Relaxed structures from a DFT study of an As vacancy near the interface of Al2O3 on Ga-terminated GaAs(001)

They can include metastable forms and reference structures, such as a clean host or a free molecule. Learned potentials proposed many of the starting structures, and made any amorphous part.

A periodic cell (Al112As95Ga112H4O190, charge +1), relaxed in HSE06:
513
Lattice="11.3358 11.3358 0 -11.3358 11.3358 0 -0.0466 0.1965 31.2178" pbc="T T T"
Ga 8.67 8.7 0.149
O 1.774 4.127 0.209
Ga -2.666 8.697 0.164
Ga -8.769 8.833 0.235
Ga 2.581 8.823 0.208
O 1.74 15.425 0.227
Ga -11.2 11.265 0.317
Ga 0.139 11.254 0.312
Ga -3.174 14.094 0.255
Ga 8.17 14.084 0.262
Ga 5.801 16.847 0.344
Ga -5.541 16.854 0.314
Ga -6.078 11.819 0.486
Ga 5.266 11.813 0.459
Ga 2.872 14.241 0.945
Ga 2.869 2.927 0.958
As -1.517 4.3 1.39
As -1.52 15.636 1.387
As 1.267 7.161 1.466
As -4.266 7.275 1.5
As 7.071 7.274 1.482
As 1.256 18.496 1.477
As -7.239 10.069 1.713
As -1.434 10.058 1.741
As 4.106 10.062 1.686
As 9.895 10.06 1.736
As -9.988 12.692 1.908
As 1.352 12.677 1.905
As -4.371 12.807 1.873
As 6.959 12.799 1.868
As 4.376 4.454 1.955
As 4.364 15.774 1.96
Ga -2.869 5.748 2.928
Ga -2.871 17.085 2.919
Ga -0.111 2.978 2.996
Ga 2.698 5.857 3.032
Ga -5.724 8.62 3.013
Ga 5.616 8.618 2.995
Ga -0.106 14.308 2.988
Ga 2.694 17.186 3.043
Ga -0.028 8.539 3.053
Ga -0.038 19.879 3.058
Ga -2.877 11.39 3.192
Ga 8.451 11.387 3.191
Ga -8.546 11.371 3.302
Ga 2.795 11.353 3.289
Ga -5.629 14.314 3.329
Ga 5.703 14.304 3.332
As -1.484 18.468 4.449
As -1.488 1.571 4.508
As 1.337 4.365 4.451
As -1.474 7.134 4.45
As -7.167 7.232 4.474
As 4.169 7.241 4.459
As -4.322 9.973 4.537
As 7.003 9.966 4.532
As -1.48 12.906 4.512
As 1.33 15.69 4.459
As -4.197 4.436 4.575
As 1.335 9.931 4.584
As 4.21 12.846 4.617
As -7.123 12.863 4.62
As -4.195 15.78 4.572
As 1.326 21.276 4.585
Ga -0.071 0.115 5.919
Ga 2.745 2.968 5.941
Ga -5.735 5.805 5.914
Ga -0.054 5.763 5.911
Ga 5.597 5.819 5.895
Ga -2.877 8.548 5.917
Ga 8.45 8.547 5.914
Ga -0.064 11.441 5.919
Ga 2.744 14.285 5.944
Ga -0.067 17.094 5.912
Ga -2.852 2.962 5.985
Ga -8.549 8.592 5.981
Ga 2.799 8.588 5.982
Ga -5.694 11.432 5.985
Ga 5.637 11.421 5.988
Ga -2.854 14.3 5.98
As 4.201 4.385 7.331
As -1.465 10.004 7.337
As 9.856 10.009 7.324
As 4.193 15.695 7.341
As 1.35 1.523 7.358
As -1.435 4.365 7.387
As -4.308 7.183 7.372
As 1.363 7.17 7.365
As 7.013 7.184 7.369
As -7.133 10.027 7.374
As 4.202 10.016 7.394
As 1.351 12.837 7.372
As -4.287 12.882 7.38
As 7.051 12.867 7.376
As -1.454 15.7 7.393
As 1.349 18.502 7.359
Ga -0.051 2.933 8.799
Ga -2.874 5.767 8.791
Ga 2.794 5.777 8.773
Ga -5.731 8.605 8.784
Ga -0.036 8.61 8.791
Ga 5.629 8.618 8.802
Ga -2.869 11.429 8.756
Ga 2.786 11.428 8.807
Ga 8.478 11.437 8.764
Ga -8.543 11.453 8.779
Ga -5.732 14.305 8.782
Ga -0.066 14.254 8.79
Ga 5.61 14.275 8.784
Ga -2.907 17.101 8.795
Ga 2.772 17.097 8.767
Ga -0.053 19.955 8.771
As -4.301 4.358 10.208
As 1.392 4.359 10.182
As -1.453 7.198 10.219
As 4.189 7.212 10.216
As -9.939 10.019 10.194
As -4.305 10.041 10.16
As 7.065 10.036 10.194
As -1.476 12.828 10.212
As 4.21 12.832 10.225
As 9.879 12.834 10.211
As -7.136 12.883 10.206
As 1.342 15.686 10.171
As -1.497 18.541 10.191
As 4.175 18.523 10.187
As 1.39 10.005 10.27
As -4.321 15.702 10.252
Ga 0.016 0.119 11.618
Ga 2.771 2.959 11.625
Ga -5.735 5.793 11.601
Ga 0.015 5.782 11.61
Ga -2.936 8.609 11.582
Ga 8.497 8.677 11.637
Ga -5.705 11.444 11.597
Ga 5.713 11.457 11.64
Ga -2.923 14.209 11.642
Ga 8.43 14.236 11.615
Ga 2.746 14.271 11.565
Ga -0.075 17.113 11.582
Ga 5.588 5.829 11.652
Ga 2.801 8.567 11.722
Ga -0.052 11.437 11.654
Ga 2.762 19.905 11.653
As -1.403 4.329 12.948
As 4.14 15.696 12.945
As 4.182 4.395 13.045
As -4.365 7.254 13.033
As -7.081 9.998 12.995
As -1.518 9.992 13.015
As 1.375 12.882 13.044
As -1.51 15.69 12.97
As -1.354 21.358 13.028
As 1.397 1.558 13.073
As 7.052 7.255 13.076
As 4.303 10.016 13.126
As -4.35 12.822 13.102
As 7.059 12.849 13.115
As 1.314 18.468 13.056
As 1.409 7.141 13.189
Ga -2.881 5.742 14.224
Ga -0.172 8.554 14.445
Ga -8.46 11.424 14.385
Ga -0.086 14.344 14.432
Ga 5.476 14.292 14.386
Ga 2.76 17.038 14.444
Ga 0.01 3.05 14.486
Ga -2.937 11.33 14.49
Ga 8.592 11.402 14.461
Ga 2.91 11.58 14.474
Ga -5.74 14.359 14.476
Ga -2.95 16.991 14.471
Ga -0.074 19.875 14.537
Ga 2.792 5.63 14.632
Ga -5.814 8.597 14.58
As 5.856 8.771 14.633
As 1.319 10.129 15.611
As 6.965 15.779 15.576
As -1.387 1.593 15.832
As -1.569 7.027 15.837
As -9.766 9.934 15.777
As -1.59 12.933 15.773
H 3.85 6.51 15.934
As -7.169 12.89 15.855
As -4.652 16.005 15.866
As -1.56 18.377 15.92
As 3.981 18.531 15.895
As 4.082 13.048 16.027
As 1.322 15.671 15.954
As 1.41 4.309 16.122
As -4.286 9.948 16.071
Ga 7.382 10.162 16.092
Ga 4.956 7.62 16.716
Ga 8.189 14.235 16.906
Ga -3.256 14.374 16.866
Ga -11.067 11.551 16.972
Ga 0.038 11.657 16.993
Ga 5.578 17.135 17.045
Ga 5.851 11.724 17.083
Ga -5.532 11.733 17.236
Ga -3.23 8.027 17.326
Ga 0.077 5.993 17.355
Ga 0.131 17.319 17.351
Ga -3.194 19.571 17.426
Ga -8.684 13.903 17.55
Ga 2.049 9.023 17.576
Ga 2.32 14.089 17.588
Ga 2.638 19.922 17.698
O 0.676 7.774 17.923
O 3.817 8.569 17.874
O -4.337 13.092 17.868
O 6.923 13.17 17.907
O 0.905 19.014 17.933
O -4.714 7.12 17.968
O 6.295 7.523 18.038
H 4.997 16.047 18.034
O -9.937 12.549 18.176
O 1.195 12.602 18.19
O -0.264 10.451 18.42
O -0.133 21.762 18.439
O -2.692 3.729 18.476
O -2.594 14.983 18.46
O -7.018 8.393 18.641
O 4.803 11.106 18.567
O -6.552 11.264 18.718
O -7.82 14.989 18.698
Al -0.222 20.051 18.825
O -2.074 8.049 18.889
Al -0.46 8.764 18.851
O -0.056 16.379 18.942
O -1.907 19.371 18.904
O -0.169 5.145 18.988
O 2.807 15.193 19.009
O -8.989 9.96 19.223
O 2.196 10.053 19.202
Al 3.947 9.72 19.409
Al -5.557 7.605 19.547
Al -10.163 11.283 19.526
Al -3.733 13.7 19.458
Al 7.513 13.78 19.503
Al 0.997 11.366 19.576
Al -1.389 3.89 19.696
Al -1.267 15.155 19.672
Al 5.913 7.551 19.831
Al -7.287 9.74 19.795
Al 5.269 11.996 19.971
O -4.867 15.029 20.065
O 6.338 15.09 20.123
Al -6.798 15.261 20.081
Al 4.373 15.312 20.062
Al 1.399 16.054 20.143
O 4.961 5.857 20.236
Al -6.111 12.12 20.154
O 4.921 17.369 20.219
O 0.341 3.21 20.348
Al 1.165 4.855 20.285
O 1.783 6.641 20.3
O 6.954 12.047 20.282
O -4.395 12.061 20.319
O -2.163 13.581 20.281
O 9.125 13.639 20.291
O 1.894 17.894 20.304
O -4.056 6.906 20.435
O -5.279 9.31 20.44
O 6.293 9.285 20.448
O 0.36 14.466 20.378
O -3.891 18.135 20.377
Al -2.545 7.701 20.623
O 4.184 8.234 20.561
O -0.123 8.63 20.597
O 4.365 13.418 20.551
Al -2.4 19.034 20.61
O 0.025 19.925 20.602
Al -4.186 5.2 20.826
O -0.463 11.274 20.801
O 10.925 11.3 20.79
Al -4.004 16.419 20.802
O -2.359 4.909 20.892
Al 3.439 6.546 20.894
O -6.909 13.544 20.855
O -2.222 16.153 20.892
O 4.283 10.842 21.005
O -9.452 12.22 20.97
O 1.837 12.203 21.017
Al 3.477 18 21.044
O 2.918 4.603 21.13
O -7.485 8.414 21.163
O -2.649 9.37 21.156
O 8.818 9.357 21.201
Al -4.035 10.499 21.224
Al 7.428 10.51 21.214
O -7.053 10.988 21.203
Al 9.742 12.467 21.343
O 3.114 15.923 21.279
Al 0.467 7.129 21.431
Al -1.599 12.467 21.4
Al 0.588 18.379 21.429
Al 0.895 2.179 21.631
Al -1.005 9.825 21.647
Al -0.845 21.137 21.609
O 0.207 5.344 21.718
Al 3.447 12.355 21.663
Al 0.918 13.545 21.727
O 0.364 16.589 21.695
Al -7.949 12.48 21.854
Al 5.071 9.302 22.015
O -1.401 18.422 22.035
O -1.513 7.152 22.07
O 8.567 11.617 22.232
Al -6.333 9.261 22.265
O -2.761 11.562 22.257
Al -1.452 5.281 22.439
Al -1.294 16.555 22.411
O -4.554 16.501 22.495
O -0.576 1.884 22.596
O -4.593 5.213 22.556
O 3.538 6.637 22.724
O -0.565 13.169 22.656
O 2.156 2.697 22.792
O 6.462 10.341 22.803
Al 2.919 4.402 22.929
O 6.029 7.876 22.888
O -4.879 10.324 22.865
O 2.115 14.12 22.879
O 3.528 17.866 22.913
O 0.995 7.694 23.01
Al 2.957 15.807 23.045
O 1.048 19.007 23.037
O -5.31 7.871 23.06
Al 5.37 6.189 23.201
O -2.357 3.856 23.341
Al -5.967 6.18 23.343
O 3.654 9.381 23.29
O 4.013 12.126 23.311
O -4.659 13.423 23.279
O 6.652 13.442 23.251
O -2.306 15.167 23.346
O -0.556 21.034 23.341
O -0.612 9.693 23.357
O -7.359 12.136 23.478
Al -4.091 15.107 23.508
Al 7.185 15.123 23.529
O -6.761 15.755 23.483
O -7.64 9.379 23.617
O 4.619 15.711 23.613
Al 2.617 7.919 23.714
Al -3.673 11.677 23.782
Al 7.65 11.7 23.753
Al -0.684 18.936 23.846
Al 2.642 19.22 23.809
Al -0.724 7.62 23.861
Al -1.509 2.46 23.992
O -0.76 5.831 24.049
Al 7.093 8.888 23.999
Al -1.488 13.777 24.042
O -0.695 17.142 24.042
Al -4.217 8.868 24.11
Al 5.297 12.922 24.226
Al 3.088 10.86 24.31
O -9.861 12.021 24.28
O 1.516 11.991 24.251
Al -6.006 12.912 24.275
O 2.028 4.424 24.492
O 8.22 10.182 24.533
Al 0.405 10.645 24.479
Al -8.265 10.872 24.487
Al 0.376 22 24.508
Al 1.52 2.559 24.605
O -3.097 10.183 24.594
Al 1.535 13.92 24.628
O 2.031 15.793 24.599
O -2.547 19.143 24.647
O -2.555 7.813 24.706
O 8.75 12.734 24.837
O -0.192 3.088 24.946
O 1.82 9.629 24.91
O -2.573 12.714 24.864
O 5.268 6.302 24.954
O -0.179 14.414 24.992
O -6.069 6.275 25.09
O -9.579 9.709 25.073
O -4.576 15.537 25.13
O -4.916 11.829 25.231
O 6.41 11.842 25.189
O 6.769 15.52 25.18
Al -6.381 15.806 25.283
Al -0.501 4.798 25.409
O 2.341 7.162 25.391
O 4.592 13.95 25.441
O -6.721 13.998 25.429
Al 4.962 15.768 25.398
Al -0.471 16.133 25.424
O 6.061 8.95 25.527
Al -1.842 9.388 25.518
O 2.317 18.519 25.494
Al -1.881 20.713 25.48
O -0.293 8.187 25.569
O -5.236 8.952 25.638
O -0.32 19.508 25.579
O -0.691 10.768 25.84
O 10.569 10.78 25.823
O 3.987 11.352 25.807
O -7.344 11.404 25.946
Al 2.239 5.445 25.957
Al 2.238 16.799 26.055
Al 5.821 7.321 26.247
Al 1.369 8.444 26.176
Al -5.508 7.325 26.346
Al 5.644 10.515 26.321
O -1.97 16.455 26.328
Al 1.322 19.796 26.255
O 2.013 2.311 26.365
O -1.969 5.12 26.351
Al -5.692 10.521 26.39
Al -3.546 12.479 26.438
Al 7.779 12.489 26.414
O 2.002 13.596 26.372
Al -2.402 7.099 26.521
Al 3.667 12.995 26.542
Al -2.4 18.426 26.479
O 3.77 4.88 26.569
Al -7.639 13.086 26.581
Al -3.764 4.562 26.725
O 0.632 5.233 26.695
Al -3.773 15.9 26.684
O 3.752 16.186 26.663
O -4.034 17.831 26.731
O -4.02 6.498 26.813
O 0.609 16.572 26.76
O -3.426 14.119 27.033
O 7.908 14.113 27.046
O -2.454 8.91 27.106
O -2.49 20.234 27.073
O 4.613 7.234 27.525
O -6.732 7.234 27.6
Al -0.798 11.079 27.571
Al 10.52 11.082 27.551
O -4.659 11.49 27.623
O 6.68 11.47 27.579
O 2.086 9.018 27.698
Al 0.848 2.298 27.767
O 4.812 9.838 27.788
O -2.265 12.014 27.799
O 9.061 12.021 27.802
Al 0.847 13.626 27.778
O -5.285 15.865 27.798
O 6.042 15.855 27.823
O 2.079 20.344 27.777
O -6.517 9.841 27.857
O -0.674 3.164 27.983
O -1.411 6.908 27.999
O -10.656 11.89 28.011
O 0.694 11.885 28.039
O -0.673 14.492 27.995
O -1.436 18.244 27.985
Al -0.969 5.165 28.109
O 4.337 12.969 28.147
Al -0.962 16.509 28.105
Al 4.517 5.54 28.213
O -6.991 13.028 28.195
Al 3.739 8.532 28.341
Al 4.502 16.874 28.274
Al -2.333 2.65 28.43
Al -7.596 8.539 28.408
Al -2.336 14 28.427
O -0.324 9.691 28.522
O -0.341 21.026 28.493
Al 4.833 11.294 28.74
Al -1.699 19.879 28.747
O -2.719 4.506 28.759
Al -1.674 8.543 28.774
Al -6.515 11.326 28.766
O -2.714 15.847 28.756
Al 1.428 10.34 28.908
Al -9.922 10.358 28.912
O 3.021 5.382 29.027
O 1.853 2.842 29.103
O 1.87 14.176 29.098
O 3.006 16.743 29.095
Al -3.65 11.456 29.226
Al 7.692 11.451 29.197
Al -4.394 4.857 29.306
O -8.323 11.309 29.273
O 3.03 11.279 29.267
Al -4.392 16.199 29.285
Al 3.142 13.044 29.488
Al -8.202 13.067 29.516
O 0.094 5.346 29.568
O 0.084 16.684 29.579
O -5.666 6.023 29.748
O 5.671 6.037 29.716
O -2.915 9.845 29.721
O 8.417 9.838 29.697
Al 1.719 4.591 29.75
Al 1.703 15.917 29.773
O -3.054 13.187 29.873
O 8.284 13.182 29.878
O 3.488 8.489 30.014
O -7.81 8.494 30.086
O 6.007 11.446 30.052
O -5.338 11.461 30.081
H -0.561 0.975 30.401
H -0.568 12.303 30.405
O -1.55 7.723 30.472
O -1.554 19.063 30.457
O 1.185 10.149 30.694
O 1.173 21.489 30.695
O -4.432 15.577 30.921
O 6.915 15.573 30.942
O -7.401 13.317 31.039
O 3.945 13.31 31.009
Ga -0.468 6.256 31.134
Ga -0.481 17.602 31.134
